Calculated properties

## TaMoSe4 [P-6m2], neutral molybdenum-on-tantalum antisite defect (Mo_Ta), 24-atom simulation cell, -0.75% equibiaxial strain parallel to (0001)
PBE+D3(BJ) results
average nearest-neighbor outward relaxation at the defect site: -0.029 Å
largest atomic shift in the host crystal: 0.031 Å

## VNiSi [F-43m], neutral vanadium-on-nickel antisite defect, 24-atom cell, μi = μi(pure element)
PET-OMat-S (machine-learned potential) results
ΔEf: 1.6 eV

## Hf2ZrSnO8 [Pmmm], neutral hafnium monovacancy (V_Hf) (site 2 of 2), 24-atom cell, μi = μi(pure element)
PW91 results
remark: doubtful: it includes the strain energy of another functional's geometry
ΔEf: 17.6 eV

## NaMnSb [P4/nmm]
DFT-PBEsol results
lattice parameter a: 4.315 Å
lattice parameter c: 7.402 Å
experiment: a = 4.478, c = 7.557 Å (Cu2Sb type)

## EuAg2Au3 [P6/mmm]
MACE-MPA-0 (machine-learned potential) results
cell volume per atom: 22 A^3/atom

## Ag6AlBi [Pmm2], Si substituting for Al, 1 in 4
DFT-PBEsol results
near-Fermi-level density of states (DOS, window half-width ≈ 0.4 eV): 0.283 states/eV per atom

## (001) cadmium antimonide surface [Pbca], 8.7 Å slab
DFT-r2SCAN results
surface energy: 0.3 J m-2

## (11-20) SrCdZnAs2 surface [P3m1], 4.3 Å slab
DFT-PBE results
ionization energy: 4.3 eV